DFT-r2SCAN run on orthorhombic ZrCr2SbO8 (space group Cmmm) finished: Curie point = 241 K, magnetic transition temperature from mean-field theory (MFT) = 383 K, θ_CW = 383 K, magnon bandwidth = 139 meV, magnon stiffness = 193 meV Å², A_ex = 2.9 pJ/m